Simulation summary

Crystal & Space group & Case & Functional & Result \\
\hline
LaNi3Al9 & R32 & (0001) surface, ending in La2Al3 over 3 Al and, on the other side, ending in 3 Al over 3 Ni & r2SCAN & averaged surface energy E_surf 1.50 J m-2; isotropic part of the mean tensile surface stress 1.4 N/m \\
inverse spinel zinc orthostannate & Imma & migration of the O vacancy, ion charge: -2, path: the easiest & HSE06 on a learned potential's paths & migration energy 1.20 eV \\
low-temperature Ni3Sn2(101) & - & top layer Sn, then 2 Ni & r2SCAN & scalar surface stress ½ Tr f (positive if tensile) 2.0 N/m \\
trigonal barium lanthanum zinc germanide BaLaZn2Ge2(10-10) & P-3m1 & top layer half a plane of BaLa, then ZnGe & r2SCAN & surface energy γ 1.15 J m-2 \\